First-principles data

Q: What does DFT-LDA give for antipolar orthorhombic (Pbca) ZrO2 doped with 6.25 cat.% Al, charge-compensated by oxygen vacancies on 1.56% of the O sites (in-plane lattice fixed to the polar phase's (001) plane at -1% biaxial strain, most stable orientation of this phase, one Zr30Al2O63 special quasirandom structure) (remark: not checked against measurements)?
A: The energy relative to the polar orthorhombic Pca2_1 film is 1.4 meV per formula unit.

Task: estimate the HSE result for a Vac_O center in HfZrO4 (hafnium zirconate) in Pc (O site, 2 Hf + 2 Zr neighbours at a mean 2.19 Å, net moment 1 μB at charge -1 and 0 μB at charge -2) (remark: such barriers missed their lab check, and real ones can be far lower).
Answer: electron capture barrier E_b (classical, CCD, initial charge state q = -1) 0.05 eV and electron capture barrier from Marcus theory (initial charge state -1) 0.05 eV

Q: What does LDA + Kubo-Greenwood on PBEsol geometries give for N atoms dispersed at random in the lattice interstices of Ir-Al compound IrAl in Pm-3m (2.8 defects per 100 lattice sites, starting position selected by DFT screening, no phonons, orientationally averaged) (remark: not checked against measurements; over 15% unsure, as the sampled cells differ; the extrapolation to zero broadening is over 20% unsure; spin-orbit coupling, which is left out, would probably raise it; the interstitials may not be on their most stable site; another site could change it twofold or more; many interstitials left their starting site)?
A: The residual resistivity ρ_0 is 59.7 μΩ cm and the concentration-normalised residual resistivity of the defects is 21 μΩ cm per % of sites.

Q: What does CCSD(T)//ωB97X-D3(BJ) give for the gas-phase dissociative electron attachment e⁻ + InMe(CF3) → InMe + CF3⁻ (remark: not checked against measurements)?
A: The thermodynamic threshold energy at 0 K is -0.63 eV.

Task: estimate the binary-encounter-Bethe (BEB) theory on Hartree-Fock orbitals with an ωB97M-V threshold result for gaseous Mo(NtBu)2Me2 (name: bis(tert-butylimido)dimethylmolybdenum) (remark: not checked against measurements; Hartree-Fock's electronic state may differ from DFT's).
Answer: total ionisation cross section σ_ion for 10 eV electrons 0.329 Å², total ionisation cross section σ_ion for 12 eV electrons 1.17 Å², total ionisation cross section σ_ion for 15 eV electrons 3.86 Å², total ionisation cross section σ_ion for 20 eV electrons 11.7 Å², total ionisation cross section σ_ion for 30 eV electrons 23.2 Å² and total ionisation cross section σ_ion for 50 eV electrons 32.9 Å²

Task: estimate the r2SCAN+rVV10 result for an O vacancy at the 180° domain wall on (100) in polar orthorhombic (Pca2₁) ZrO2 (3-coordinate O site, defect at (0.25, 0.75, 0.25) of the nonpolar prototype cell, charge state 0, one per 51 Å² of a wall that preserves the tetragonal pattern and polar-layer registry) (remark: not checked against measurements).
Answer: abs(ΔE) between the two domains 0.002 eV

Task: estimate the PBEsol (partly with r2SCAN force constants) + T-matrix and Boltzmann transport result for an As_Ga center in β-gallium sesquioxide in C2/m (Ga_oct site, charge state +2, n_def = 1 × 10²⁰ cm⁻³, scattering by free carriers not included) (remark: the same calculation in r2SCAN missed its lab check on dopants that give free carriers; the defect's scattering is probably a little low; the longest shear waves are probably too slow).
Answer: ⟨τ_ph-def⁻¹⟩ at 1 THz (IFC perturbation only) 0.13 ns⁻¹

Q: What does GGA-PBEsol give for the Rh_3 cluster on α-cristobalite SiO2(101) with 4.9 Si-CH3 groups per nm² (unreacted with the surface) (remark: the same calculation in r2SCAN+rVV10 missed its lab check; rests on an intact structure that is metastable against reacting with the surface)?
A: The energy of the heaped or upright form less the flat-lying form is -0.39 eV.

Task: estimate the HSE06 (relaxed in HSE06) result for a +2 charged peroxide defect (self-trapped holes) in amorphous indium gallium zinc oxide (In:Ga:Zn = 1:3:2) (on atoms no more than a few Å from an O site at the VB top that originally had Ga–O bonds of 1.84 and 1.86 Å and one Zn–O bond of 1.97 Å) (remark: a learned potential made the glass; not checked against measurements, and a related check on crystals missed; one site in one model).
Answer: correlation energy U -0.38 eV

Task: estimate the DFT-LDA result for titanium-doped Hf0.5Zr0.5O2, antipolar orthorhombic phase (Pbca), dopant concentration 6.25% of cation sites (in-plane lattice fixed to the polar phase's (111) plane at 0% biaxial strain, most stable orientation of this phase, one Hf15Zr15Ti2O64 special quasirandom structure) (remark: not checked against measurements).
Answer: energy relative to the polar orthorhombic Pca2_1 film -13.4 meV per formula unit

Task: estimate the PBEsol ΔSCF on r2SCAN+rVV10 geometries result for an S atom (in CH3O2S; bonded to 2 O and C) of reacted MeSO3H (split into CH3O2S (on Ti) and OH (on Ti)) on bare TiN(100) (coverage 0.86 per nm²) (remark: its lab check passed, but had no case like this; other products may be lower).
Answer: S 2p3/2 binding energy (referenced to the Fermi level, calibrated to one measured line) 166.74 eV

Task: estimate the r²SCAN result for interstitial hydrogen in amorphous In2O3 (charge state -1, H forms a hydroxyl on an O with two In neighbours (2.17, 2.19 Å), nearest other O 2.05 Å from H) (remark: a learned potential made the glass; this method's wavenumbers just missed their lab check).
Answer: harmonic O–H bond-stretching wavenumber 3545 cm⁻¹, O-H bond length 0.975 angstrom and QTAIM charge of H 0.57 e

Q: What does ωB97M-V/SMD//B3LYP-D4 with no outer waters and a literature proton hydration energy give for the acid ionization [Zn(C6H6O7)(H2O)3](aq) ⇌ H⁺(aq) + [Zn(C6H5O7)(H2O)3]⁻(aq) (ligand, in any protonation state: citrate) (remark: this method missed its lab check; the method's mean absolute error on like measurements is 4.1 log units)?
A: The −log₁₀ K_a (T = 25 °C) is 1.5 and the Δ_rG° at 25 °C is 8.5 kJ mol⁻¹.

Task: estimate the LAK on r2SCAN geometries result for a Zn atom (bonded to 5 O; 3.85 Å from the defect) at an O vacancy (charge 0; the missing O was bonded to 3 In and 1 Ga; nearest metals Ga at 1.4 Å, In at 1.9 Å, In at 2.2 Å, In at 2.6 Å and Ga at 3.4 Å) in InGaZnO4 in the amorphous phase (remark: such values missed their lab check; a learned potential made the glass).
Answer: QCC C_Q for Zn-67 -7.0 MHz

Q: What does harmonic transition-state theory on rev-vdW-DF2 give for the surface reaction Co(CH3)Cl* + H* ⟶ CoCl* + CH4* on the Al/Co-terminated CoAl(110) slab (remark: this method missed its lab check on barriers; the saddle is only one stage's, and another may be higher; DFT didn't follow the whole path)?
A: The log10(k_f/s⁻¹) at 200 °C, per site at unit coverages is 6.7, the log10(k_f/s⁻¹) at 300 °C, per site at unit coverages is 8.0 and the log10(k_f/s⁻¹) at 400 °C, per site at unit coverages is 8.9.

Task: estimate the r2SCAN+rVV10 result for monoclinic (P21/c) Hf0.5Zr0.5O2 with Gd on 3.12% of the cation sites, Ga on 3.12% of the cation sites and compensating vacancies on 1.56% of the O sites (stress-free, one quasi-random Hf15Zr15GdGaO63 cell) (remark: not checked against measurements).
Answer: mean optical dielectric constant 4.68

Task: estimate the PBEsol + Boltzmann transport with a constant relaxation time result for La2Ni5B4 in C2/m (r2SCAN structure, axes b < c < a) (remark: the same calculation in r2SCAN missed its lab check on Hall coefficients for a constant mean free path; so anisotropic that a polycrystal's value can lie far from the mean).
Answer: ordinary Hall effect (OHE) coefficient averaged over orientations at 295 K (weak field, negative for electrons) -0.951 ×10⁻¹⁰ m³/C

Q: What does r²SCAN give for F-43m SiGe containing 7.3×10²⁰ cm⁻³ of Tl_Ge defects (3.12% of Ge sites) (chemically ordered alloy, periodic neutral impurities, r2SCAN lattice of the undoped host, spin-orbit coupling neglected) (remark: the same calculation in HSE06 missed its lab check)?
A: The conductivity effective mass of the undoped host with the same number of holes in the rigid-band model is 0.317 m_0 and the ħω_p (unscreened, undoped host in the RBA, equal hole density) is 1.78 eV.

Q: What does rev-vdW-DF2 give for Ir(cyclo[C(CHCH3)CHCHCHCH]) on the Ir(111) surface (remark: this method missed its lab check)?
A: The formation energy referenced to solid Ir and gas-phase CH4 and H2 is 6.46 eV.

Q: What does r2SCAN-D4//ωB97X-D3(BJ) give for the dissociative attachment of a free electron to SiBrI3 (gas phase, products SiI3⁻ and Br) (remark: not checked against measurements)?
A: The thermodynamic threshold energy at 0 K is 0.42 eV.

Task: estimate the r²SCAN result for a Zn atom (bonded to 4 O; 1.97 Å from the defect) at an O vacancy (charge +2; the missing O was bonded to 1 In, 1 Ga and 2 Zn; nearest metals Zn at 2.0 Å, Zn at 2.3 Å, In at 2.6 Å, Ga at 2.6 Å and In at 3.3 Å) in a-In–Ga–Zn–O with cation ratio In:Ga:Zn = 3:1:2 (remark: such values missed their lab check; a learned potential made the glass).
Answer: QCC C_Q for Zn-67 14.9 MHz and asymmetry η_Q of the quadrupole coupling tensor 0.80

Q: What does PBE0-D3(BJ)//ωB97X-D3(BJ) give for the gas-phase dissociation TaMeCl → TaMe + Cl (remark: not checked against measurements; a ground state's spin is unsure)?
A: The bond dissociation energy at 0 K is 4.99 eV.

Task: estimate the harmonic transition-state theory on r2SCAN+rVV10//rev-vdW-DF2 result for CH3CH2CH2C* → CH3CH2CHC* + H* on Al/Ni-terminated NiAl(110) (remark: the same calculation in rev-vdW-DF2 missed its lab check on barriers).
Answer: log10 k_f(200 °C) in s⁻¹ 7.4, log10 k_f(300 °C) in s⁻¹ 8.4, log10 k_f(400 °C) in s⁻¹ 9.2 and log10 k_b (s⁻¹ per site, unit coverages) at 300 °C 7.2

Task: estimate the r2SCAN-D4//ωB97X-D3(BJ) result for the gas-phase dissociative electron attachment e⁻ + Ir(Me-amd) → Ir⁻ + Me-amd (Me-amd: N,N'-dimethylacetamidinato) (remark: not checked against measurements).
Answer: thermodynamic threshold energy at 0 K 1.43 eV